Simulation summary

tetragonal Mn₅Pt₄Au (P4/mmm, #123) by LDA (remark: not the ground state) => density of electronic states g(E) within roughly 0.2 eV on either side of the Fermi level 0.591 states/eV per atom, maximum local spin moment 3.914 μB